Crystal, Space group, Method, Shear modulus [GPa], Young's modulus [GPa]
SrGa2BiAs, #11, r2SCAN+rVV10, 32, 78
Fe7CoRh6, #148, DFT (r2SCAN), 84, 222